First-principles data

* ZnSnO₂ (C2/m, monoclinic): Boltzmann equation in the hybrid HSE06 HSE06 BTE fraction of phonon thermal conductivity arising from intermode tunneling at 300 K 13.28 %, average phonon linewidth as a percentage of frequency at 300 K from a BTE calculation at the HSE06 level 3.84 %, directionally averaged HSE06 κ_L at 300 K 2.27 W/m-K